DFT results

Within GGA-PBEsol, a (11-20) film of RbScS2 (about 10 Å thick, with Cs for the outermost Rb) is found to have an average nearest-neighbor distance of 2.682 Å, a separation of the outermost nuclei along the surface normal of 9.042 Å and a nearest-neighbor distance between a substituted site and the rest of the film of 3.504 Å.
A neutral As vacancy (site 1 of 2) in Ga2Al2PAs3 in Amm2 (32-atom cell) was studied in r²SCAN (remark: doubtful), where its total magnetic moment per cell equals 0.333 Bohr magnetons and its largest single-site spin moment (m_max) equals 0.045 Bohr magnetons.
Within SevenNet-l3i5 (machine-learned potential), the (100) surface of CeRu2P2 in I4/mmm (8.0 Å film) is found to have a specific surface energy of 1.46 J/m^2.
As replacing Se in a sheet of HgTeSe2 (substitution level 1/24) was studied in DFT-LDA (remark: doubtful: it includes the strain energy of another functional's geometry), where its substitutional energy equals 1.86 eV.
CaAg3In in I4mm was studied in N12 (remark: doubtful: it includes the strain energy of another functional's geometry), where its formation energy per atom equals -0.08 eV/atom.
A neutral H interstitial in ordered Hf0.25Zr0.25Ti0.5N in R-3m, #166 (supercell size: 32 atoms, reference: pure elements) was studied in GGA-PBEsol, where its defect formation enthalpy ΔHf equals 1.68 eV.
S replacing Sb in Ba4SbBiO in I4mm, #107 (substitution level 1/5) was studied in r²SCAN, where its theoretical widest band gap in the vicinity of the Fermi level equals 0.993 eV and its theoretical highest occupied to lowest unoccupied eigenvalue gap equals 0.000 eV.
Within r²SCAN, the (100) facet of ScCoC2 in P4/nmm, #129 (11.6 Å thick film) is found to have a D(E) averaged from about 0.2 eV below to about 0.2 eV above EF of 0.237 states/eV per atom.
Within GGA-PBEsol, As replacing Se (site 1 of 4) in Pb7S3Se4 in Cm, #8 (substitution level 1/12) (remark: doubtful) is found to have a substitutional energy of 1.68 eV.
V3P in I-4, #82 was studied in GGA-PBEsol, where its formation energy per atom equals -0.72 eV/atom.
The (11-20) facet of SrGa5 in P6/mmm, #191 (6.8 Å thick film) was studied in r2SCAN+SOC (remark: doubtful: it includes the strain energy of another functional's geometry), where its specific surface energy equals 0.58 J/m^2.
Within GGA-PBEsol, a neutral Pt-on-V antisite in a sheet of PtV2Te6 (27-atom cell) (remark: doubtful) is found to have a total magnetic moment per cell of 0.000 Bohr magnetons.